crystal; symmetry; theory; formation energy per atom [eV per atom]
HfAs2S2; P-3m1; r2SCAN+rVV10; -1.08